{"formula": "AuIrO4", "sg": "P21/c", "xc": "r2SCAN+rVV10", "net magnetic moment μ [μB per atom]": 0.00}
{"formula": "Na4CdOF4", "sg": "P4/nmm", "xc": "derived from G₀W₀@HSE06", "G0W0 correction to the HSE06 band gap [eV]": 1.12}
{"formula": "Rb4Ti2NH2OF15", "sg": "P1", "xc": "G₀W₀@r2SCAN", "smallest direct quasiparticle gap from G0W0 on top of r2SCAN [eV]": 8.05, "direct QP gap minus fundamental QP gap (G_0W_0 from r2SCAN) [eV]": 0.00}
{"formula": "Pa2Sn4O9", "sg": "I4/m", "xc": "r2SCAN meta-GGA", "net magnetic moment μ [μB per atom]": 0.00}
{"formula": "CeSm2Ru2", "sg": "C2/c", "case": "(11-1) surface", "xc": "r2SCAN meta-GGA", "electron work function [eV]": 2.76}
{"formula": "V3O4", "sg": "Fmmm", "xc": "r2SCAN+U", "volume [Å3/atom]": 10.1}
{"formula": "CoNi2Ge2", "sg": "Pmn21", "xc": "r2SCAN meta-GGA", "maximum on-site magnetic moment [Bohr magnetons]": 1.38, "μ_0M_s [T]": 0.00, "magnitude of the spin polarization at the Fermi level [%]": 0.00, "FM stabilisation energy against the most favourable competing order [meV per magnetic atom]": -36}
{"formula": "Ni2VGe", "sg": "P63/mmc", "xc": "DFT (PBEsol)", "modulus of elasticity in shear [GPa]": 80, "Young's modulus [GPa]": 212}